Sr2Ni4GeP3 in P-4m2; r2SCAN; R at λ = 450 nm: 31 %; R at λ = 550 nm: 44 %; R at λ = 633 nm: 54 %; R at λ = 650 nm: 55 %